Simulation summary

SiH2Cl2 on Si-terminated MnP-type RhSi(011) (cell axes b < a < c) pre-covered with 8.8 Cl/nm², surface cell area 1.58 nm²
functional: rev-vdW-DF2
r(Cl–Si) within the adsorbate: 2.06 Å
r(Si–H) within the adsorbate: 1.48 Å

SiCl4/CoSi2(111) (Si-terminated, Si precoverage 16.1 nm⁻²), surface cell area 1.12 nm²
functional: rev-vdW-DF2
r(Cl–Si) within the adsorbate: 2.04 Å